Computed values

compound & system & functional & remark & result \\
\hline
wurtzite-type AlN with beryllium substituted on 4.17% and germanium on 4.17% of the cation sites & fully relaxed, single Al₄₄Be₂Ge₂N₄₈ SQS, single domain & DFT-LDA & the same calculation in r2SCAN+rVV10 missed its lab check & piezoelectric tensor component d33 5.7 pm/V; piezoelectric tensor component d31 -2.4 pm/V; piezoelectric tensor component d15 -2.9 pm/V; effective piezoelectric coefficient d33,f of a clamped film along c 4.28 pm/V \\
polar orthorhombic (Pca21) Hf0.5Zr0.5O2 with La on 12.5% of the cation sites and compensating vacancies on 3.12% of the O sites & stress-free, one quasi-random Hf14Zr14La4O62 cell, single domain, axis 1 the long one and 3 along the polarization as counted from fluorite & DFT (PBEsol) & not checked against measurements; functionals disagree widely & piezoelectric tensor component d33 0.5 pm/V; effective piezoelectric coefficient d33,f of a clamped film along c -1.66 pm/V \\
wurtzite-type AlN with boron substituted on 16.7% and yttrium on 16.7% of the cation sites & fully relaxed, single Al₃₂B₈Y₈N₄₈ SQS, single domain & HSE06 hybrid DFT & the same calculation in r2SCAN+rVV10 missed its lab check & piezoelectric tensor component d33 10.1 pm/V; piezoelectric tensor component d31 -4.4 pm/V; piezoelectric tensor component d15 -3.7 pm/V; effective piezoelectric coefficient d33,f of a clamped film along c 6.55 pm/V \\
Be-substituted polar orthorhombic HfO₂ with Be on 3.12% of cation sites and 1.56% of the O sites vacant to compensate it & no applied stress, random alloy modelled by one Hf₃₁BeO₆₃ SQS, single-domain, axis convention: 1 the longest axis, 3 parallel to P on the fluorite-referenced branch & HSE06 hybrid DFT & not checked against measurements & piezoelectric tensor component d33 -2.7 pm/V; piezoelectric tensor component d31 -4.1 pm/V; piezoelectric tensor component d32 -1.6 pm/V; piezoelectric tensor component d15 -3.2 pm/V; piezoelectric tensor component d24 4.8 pm/V; effective piezoelectric coefficient d33,f of a clamped film along c -4.20 pm/V \\
wurtzite Al0.67Sc0.33N with Ca on 8.33% of the cation sites and Si on 8.33% of the cation sites & stress-free, one quasi-random Al24Sc16Si4Ca4N48 cell, single domain & DFT-LDA & the same calculation in r2SCAN+rVV10 missed its lab check & piezoelectric tensor component d33 41.5 pm/V; piezoelectric tensor component d31 -14.8 pm/V; piezoelectric tensor component d15 -3.0 pm/V; effective piezoelectric coefficient d33,f of a clamped film along c 17.62 pm/V \\
wurtzite Al₀.₆₇Sc₀.₃₃N co-doped with 4.17% C and 4.17% O on the anion sublattice & fully relaxed, single Al₃₂Sc₁₆C₂N₄₄O₂ SQS, single domain & HSE06 hybrid DFT & the same calculation in r2SCAN+rVV10 missed its lab check & piezoelectric tensor component d33 22.4 pm/V; piezoelectric tensor component d31 -7.8 pm/V; piezoelectric tensor component d15 -2.2 pm/V; effective piezoelectric coefficient d33,f of a clamped film along c 12.63 pm/V \\
Pca2₁ ZrO₂ with La on 6.25% and Ta on 6.25% of the cation sites & no applied stress, random alloy modelled by one Zr₂₈La₂Ta₂O₆₄ SQS, single-domain, axis convention: 1 the longest axis, 3 parallel to P on the fluorite-referenced branch & DFT-LDA & not checked against measurements & piezoelectric tensor component d33 -4.6 pm/V; piezoelectric tensor component d31 -1.1 pm/V; piezoelectric tensor component d32 -2.1 pm/V; piezoelectric tensor component d15 -2.0 pm/V; piezoelectric tensor component d24 10.2 pm/V; effective piezoelectric coefficient d33,f of a clamped film along c -5.80 pm/V \\
wurtzite AlN with Zn on 4.17% of the cation sites and Si on 4.17% of the cation sites & stress-free, one quasi-random Al44Zn2Si2N48 cell, single domain & HSE06 hybrid DFT & the same calculation in r2SCAN+rVV10 missed its lab check & piezoelectric tensor component d33 5.0 pm/V; piezoelectric tensor component d31 -2.1 pm/V; piezoelectric tensor component d15 -2.7 pm/V; effective piezoelectric coefficient d33,f of a clamped film along c 3.84 pm/V \\